Ga₂InN₃ in No. 119, neutral vacant Ga site (Va_Ga), 30-atom supercell by HSE06@PBE => computed occupied-unoccupied gap 0.542 eV, total spin moment ms of the cell 2.989 μ_B, maximum local spin moment 0.240 μ_B